r²SCAN predicts that La3Cu3Al8 [No. 71] has an average La Bader charge of 1.28 e, an average Cu Bader charge of -1.33 e and an average Al Bader charge of 0.02 e. r²SCAN predicts that hexagonal perovskite Ba3LaRu2O9 has an average Ba Bader charge of 1.61 e, an average La Bader charge of 2.09 e, an average Ru Bader charge of 1.94 e and an average O Bader charge of -1.20 e. r²SCAN predicts that zinc metavanadate [No. 15] has an average Zn Bader charge of 1.48 e, an average V Bader charge of 2.30 e and an average O Bader charge of -1.01 e. r²SCAN gives VGa [No. 123] an average V Bader charge of 0.67 e and an average Ga Bader charge of -0.67 e. r2SCAN+rVV10 predicts that Cd2(C4O4)(OH)2 [No. 61] has an average Cd Bader charge of 1.40 e, an average H Bader charge of 0.60 e, an average C Bader charge of 0.89 e and an average O Bader charge of -1.26 e. r²SCAN predicts that Ca2Ag3AlGe4 [No. 115] has an average Ca Bader charge of 1.44 e, an average Ag Bader charge of -0.49 e, an average Al Bader charge of 1.57 e and an average Ge Bader charge of -0.74 e. r²SCAN gives Ca3Pd2Au4 [No. 12] an average Ca Bader charge of 1.44 e, an average Pd Bader charge of -0.55 e and an average Au Bader charge of -0.81 e. r²SCAN gives LaMgCu2Zn [No. 119] an average La Bader charge of 1.42 e, an average Mg Bader charge of 1.45 e, an average Cu Bader charge of -1.14 e and an average Zn Bader charge of -0.59 e.